Simulation summary

MgRuIn2 [Cmcm], Os substituting for Ru, 1 in 6 by HSE06 -> energy of substitution 0.9 eV
AgBiSBr2 [Cmcm], As-on-S substitution, substituted fraction x = 1/6 by r²SCAN+D3(BJ) (remark: doubtful) -> energy of substitution 1.4 eV
calcium lanthanum palladium phosphide (CaLaPd5P2) [P4/mmm], Ba-on-Ca substitution, substituted fraction x = 1/4 by r²SCAN+SOC (remark: doubtful: it includes the strain energy of another functional's geometry) -> energy of substitution 1.3 eV
cadmium selenide (CdSe) [Fm-3m], Cu-on-Cd substitution, substituted fraction x = 1/16 by GGA-PBEsol -> energy of substitution 1.2 eV
intermetallic Nb3In [P4/mmm], Sn-on-In substitution, substituted fraction x = 1/8 by SOGGA11 -> energy of substitution -0.5 eV
double perovskite Sr2InSbO6, S-on-O substitution (site 3 of 3), substituted fraction x = 1/24 by GGA-PBEsol -> energy of substitution 3.5 eV
intermetallic Fe4PtNi3 [P4/mmm], Mn-on-Ni substitution (site 1 of 3), substituted fraction x = 1/12 by r²SCAN -> energy of substitution 0.6 eV
palmierite-type Ba3Nb2O8 [R-3m], Sn-on-Nb substitution, substituted fraction x = 1/4 by GGA-PBEsol -> energy of substitution 7.1 eV
NiAs-type ScTe, W-on-Sc substitution, substituted fraction x = 1/24 by WC (remark: doubtful: it includes the strain energy of another functional's geometry) -> energy of substitution 4.8 eV
I [C2], substitutional Cl (site 3 of 4), substituted fraction x = 1/24 by rVV10 -> energy of substitution -0.2 eV
ThCdNAs [R-3m], C-on-N substitution, substituted fraction x = 1/8 by r²SCAN+D4 -> energy of substitution 3.9 eV
intermetallic Mg5Ag6Al [C2/m], Sn-on-Mg substitution (site 3 of 3), substituted fraction x = 1/10 by GGA-PBEsol -> energy of substitution 0.4 eV
beta-GaS, I-on-S substitution, substituted fraction x = 1/16 by r²SCAN+rVV10+SOC (remark: doubtful: it includes the strain energy of another functional's geometry) -> energy of substitution 2.1 eV
TaNb2C2 [R-3m], Mo substituting for Nb, 1 in 14 by HSE06 -> energy of substitution 1.1 eV
intermetallic VRuFePt [Pmmm], Au-on-Pt substitution, substituted fraction x = 1/8 by r²SCAN (remark: doubtful) -> energy of substitution 0.9 eV
Ti4VC2N3 [R3m], As-on-N substitution (site 3 of 3), substituted fraction x = 1/12 by LDA (remark: doubtful: it includes the strain energy of another functional's geometry) -> energy of substitution 4.9 eV